First-principles data

When zircon-type thulium phosphate is calculated with r2SCAN, the mh* (ab plane) is 2.2 m₀ and the c-axis hole mass mh,c is 8.1 m₀. We ran r2SCAN on tetragonal AgCu2TaS4 [P-42m] and found that its in-plane (ab) electron effective mass is 1.1 m₀ and its me* along c is 1.7 m₀. We ran r2SCAN on orthorhombic KSrZnF6 [Imma] and found that its mean Bader atomic volume of potassium is 21.0 Å3, its mean Bader atomic volume of strontium is 16.6 Å3, its mean Bader atomic volume of zinc is 7.4 Å3 and its mean Bader atomic volume of fluorine is 15.9 Å3. We ran r²SCAN+rVV10 on triclinic BaNiScSe3 [P-1] and found that its number of electrons in occupied 5p states per Ba atom is 6.0, its barium 5p band centre (filled states only, valence band top at zero) is -13.45 eV, its number of electrons in occupied 3d states per Ni atom is 8.8, its nickel 3d band centre (filled states only, valence band top at zero) is -1.84 eV, its number of electrons in occupied 3d states per Sc atom is 1.7 and its number of electrons in occupied 4p states per Se atom is 5.0. When orthorhombic ScFeIn2 [Cmcm] is calculated with r2SCAN, the atomic volume is 20 Å³/atom. When ZnGa4Al4 [I4/mmm] is calculated with r2SCAN, the reflectance at 450 nm is 92 %, the reflectance at 550 nm is 92 %, the reflectance at 633 nm is 91 % and the reflectance at 650 nm is 91 %. When monoclinic CaLa7Mn8O24 [Pm] is calculated with r²SCAN+U, the atomic volume is 12 Å³/atom. We ran r2SCAN on LaNbSn [P4/nmm] and found that its μ0M is 0.094 T and its spin polarization at the Fermi level is 38 %. When tetragonal Ca2Pd3InGe4 [P-4m2] is calculated with r2SCAN, the hyperbolic window width is 0.00 eV and the interband ε2 averaged over 800–2500 nm is 31. When Hf2FeAl [P4/mmm] is calculated with r2SCAN, the CIELAB lightness L* is 78, the CIELAB red-green coordinate a* is 2, the yellowness (b*) is -2 and the CIE 1976 a,b chroma is 3. When AgTaF6 [P-31c] is calculated with r2SCAN, the number of electrons in occupied 4d states per Ag atom is 10, the silver 4d band centre (filled states only, valence band top at zero) is -0.49 eV, the number of electrons in occupied 5d states per Ta atom is 2.0, the tantalum 5d band centre (filled states only, valence band top at zero) is -5.77 eV, the number of electrons in occupied 2p states per F atom is 5.5 and the fluorine 2p band centre (filled states only, valence band top at zero) is -4.35 eV. We ran r2SCAN on orthorhombic CaMg2Rh [Pnma] and found that its elastic stiffness constant C44 is 28.1 GPa, its elastic stiffness constant C55 is 23.1 GPa and its elastic stiffness constant C66 is 37.1 GPa. When orthorhombic PbAsO2F [Cmcm] is calculated with r²SCAN shifted to the HSE06 gap, the refractive index n along [100] at λ = 589 nm is 2.16, the refractive index along the b axis at 589 nm is 2.24 and the c-axis refractive index at 589 nm is 2.20. When orthorhombic Ca3Pd4Si4 [Immm] is calculated with r2SCAN, the modulus of rigidity is 39.1 GPa, the Young's modulus is 103 GPa, the Poisson's ratio (μ) is 0.32, the density is 5.15 g/cm3, the K is 91.5 GPa and the universal anisotropy factor AU is 0.22. When Cs2Yb2BiAs [P4mm] is calculated with r²SCAN+rVV10, the ΔE_hull is 69 meV/atom, the cohesive energy is 2.87 eV atom⁻¹, the density is 6.30 g/cm3 and the formation energy with SOC is -0.900 eV atom⁻¹. We ran HSE06 on hexagonal K3Na2AuP2 [P63/mmc] and found that its theoretical band gap is 1.2 eV.